{"formula": "β-Si3N4", "sg": "P63/m", "case": "neutral N vacancy (site 1 of 2), 28-atom cell", "xc": "vdW-DF-cx", "net spin moment of the cell [μB]": 1, "largest spin moment on one atom [μB]": 0.201}
{"formula": "monoclinic Bi1 S3 Sb1", "sg": "C2/m, No. 12", "case": "isolated sheet, 2L", "xc": "PBE+D3(BJ)", "ionization energy [eV]": 5.8}